Computed values

| Crystal | Symmetry | System | Functional | Remark | Result |
|---|---|---|---|---|---|
| Sn2Si5Ge7 | I-4m2 | Sb dopant on a Sn site, 1 of 4 replaced | r2SCAN | - | a-axis length 4.029 Å; c-axis length 40.15 Å; doped-site bond distance d_avg, averaged over the 4 nearest neighbours 2.646 Å; volumetric strain based on volume per atom 0.166 % |
| CaPdO3 | Cmcm | neutral vacant Ca site, 30-atom simulation cell | BEEF-vdW | - | total magnetization of the cell 2 μB; largest local magnetic moment (spin contribution) 0.258 μB |
| TiW2NbO8(010) slab | Cmm2 | 10.3 Å thick film | OFR2 | doubtful: it includes the strain energy of another functional's geometry | surface formation energy 1.36 J m⁻² |
| MgCuO2 | P4/mmm | - | r2SCAN | - | theoretical E_gap 0.00 eV |
| TaNbCSe2 | P3m1 | two-dimensional structure, 2L | rev-vdW-DF2 | - | energy of cleavage 0.44 J m⁻² |
| MnFe3Co3Pt | P4mm | neutral Fe-on-Pt antisite, 32-atom cell | r2SCAN | not the ground state | DOS within ~0.4 eV of EF 0.804 states/eV per atom; spin polarization around the Fermi energy -60.55 %; total magnetization of the cell 71.88 μB; largest local magnetic moment (spin contribution) 3.479 μB |
| AgGaBr2I2 | P1 | neutral Ga-on-Br antisite defect (site 1 of 2), 30-atom simulation cell | HSE06 | - | theoretical largest Eg near the Fermi energy 2.694 eV; theoretical HOMO-LUMO energy gap ΔEHL 2.694 eV |
| CsHO(100) slab | Pnma | 11.0 Å thick film | HISS+SOC | - | E_vac − E_VBM 5.10 eV |
| tetragonal YNbO4 | I41/a | (101) surface, 9.3 Å film | HSE06 | - | surface formation energy 1.09 J m⁻² |
| Nb3TeCl7 | P-3m1 | - | r2SCAN+D3(BJ) | - | average electron effective mass 4.62 m₀ |
| MgIn2P2 | P63/mmc | Si dopant on a P site, 1 of 16 replaced | SG4 | - | DOS within ~0.4 eV of EF 0.143 states/eV per atom |
| wurtzite CdS | P63mc | Ti dopant on a Cd site, x_Ti = 12.5% | WC | - | total magnetization of the cell 1.905 μB; largest local magnetic moment (spin contribution) 1.556 μB |
| SnS2 | R-3m | Ca substituting for Sn (site 2 of 2), 1 in 12 | r2SCAN+D3(BJ) | doubtful: the cell, or its vacuum, may be too small for this result | doped-site bond distance d_avg, averaged over the 6 nearest neighbours 2.761 Å |
| WC-type MoC | - | Si dopant on a C site, 1 of 18 replaced | GAM | - | DOS within ~0.4 eV of EF 0.265 states/eV per atom |
| inverse perovskite Sc3InN | - | - | HSE06 | - | DOS within ~0.4 eV of EF 0.392 states/eV per atom |
| InCuGa2O4 | P-6m2 | (11-20) surface, 6.0 Å film | HSE06 | doubtful: the cells may differ in a second way, such as a distortion that only some of them made, so their differences needn't come from the stated change | theoretical direct gap Eg,dir 0.529 eV |